With r²SCAN + spin-orbit coupling, we obtain for Mg2Al3CrS8 (R-3m, #166) a m_orb(Cr) for M ∥ c of -0.016 μ_B and a m_orb(Cr) for M ∥ a of -0.016 μ_B.

With r²SCAN + spin-orbit coupling, we obtain for Co5Ir (Pmmn) a m_orb(Ir) for M ∥ b of 0.140 μ_B and a m_orb(Ir) for M ∥ c of 0.138 μ_B.

With r²SCAN + spin-orbit coupling, we obtain for CrPd9Sn2 (P4/mmm) a m_orb(Cr) for M ∥ c of 0.014 μ_B and a m_orb(Cr) for M ∥ a of 0.012 μ_B.

Calculations on Fe3Ni4Al (I4/mmm, #139) with r²SCAN + spin-orbit coupling yield a m_orb(Al) for M ∥ c of -0.002 μ_B and a m_orb(Al) for M ∥ a of -0.001 μ_B.

Calculations on Ac2MgFeO6 (C2/m) with r²SCAN + spin-orbit coupling yield an orbital moment of Fe with magnetisation in the [0.74 0 1] direction of 0.006 μ_B and an orbital moment of Fe with magnetisation in the [−0.21 0 1] direction of 0.020 μ_B.

With r²SCAN + spin-orbit coupling, we obtain for CoRuSe4 (P21/c, #14) an orbital moment of Co with magnetisation in the [1 0 −0.45] direction of 0.059 μ_B, an orbital moment of Ru with magnetisation in the [1 0 −0.45] direction of 0.014 μ_B and a m_orb(Ru) for M ∥ b of 0.017 μ_B.

With r²SCAN + spin-orbit coupling, we obtain for MgFeSb (P4/nmm, #129) a m_orb(Fe) for M ∥ c of 0.089 μ_B, a m_orb(Sb) for M ∥ c of 0.005 μ_B, an orbital moment μL of Fe with magnetisation parallel to [1 −1 0] of 0.075 μ_B and an orbital moment μL of Sb with magnetisation parallel to [1 −1 0] of 0.003 μ_B.

With r²SCAN + spin-orbit coupling, we obtain for MgCoNi (Imma, #74) a m_orb(Co) for M ∥ a of 0.085 μ_B and a m_orb(Ni) for M ∥ a of 0.040 μ_B.

With r²SCAN + spin-orbit coupling, we obtain for LiRaVF6 (C2, #5) an orbital moment of V with magnetisation in the [−0.04 0 1] direction of -0.039 μ_B.

With r²SCAN + spin-orbit coupling, we obtain for Fe2Pt3Zn (P4/mmm, #123) a m_orb(Fe) for M ∥ c of 0.069 μ_B and a m_orb(Fe) for M ∥ a of 0.061 μ_B.

With r²SCAN + spin-orbit coupling, we obtain for Cu3NiSe4 (P-43m) a m_orb(Se) for M ∥ a of -0.008 μ_B.

With r²SCAN + spin-orbit coupling, we obtain for Fe6RhPd (Cmmm, #65) a m_orb(Rh) for M ∥ a of 0.062 μ_B, a m_orb(Rh) for M ∥ b of 0.060 μ_B and a m_orb(Pd) for M ∥ b of 0.050 μ_B.

Calculations on CaGd4ON4 (I4/m) with r²SCAN + spin-orbit coupling yield a m_orb(Gd) for M ∥ c of 0.012 μ_B and a m_orb(Gd) for M ∥ a of 0.011 μ_B.

With r²SCAN + spin-orbit coupling, we obtain for Tl2ReCl6 (Fm-3m) a m_orb(Re) for M ∥ c of -0.107 μ_B, a m_orb(Cl) for M ∥ c of 0.009 μ_B, an orbital moment μL of Re with magnetisation parallel to [110] of -0.109 μ_B and an orbital moment μL of Cl with magnetisation parallel to [110] of 0.009 μ_B.

With r²SCAN + spin-orbit coupling, we obtain for Sr3Cu2Fe2O5Se2 (I4/mmm) a m_orb(Fe) for M ∥ c of 0.018 μ_B and an orbital moment μL of Fe with magnetisation parallel to [110] of 0.018 μ_B.

Calculations on Li2InVF6 (P1, #1) with r²SCAN + spin-orbit coupling yield an orbital moment of V with magnetisation in the [0.91 1 −0.82] direction of -0.041 μ_B and an orbital moment of V with magnetisation in the [0.76 −0.56 1] direction of -0.040 μ_B.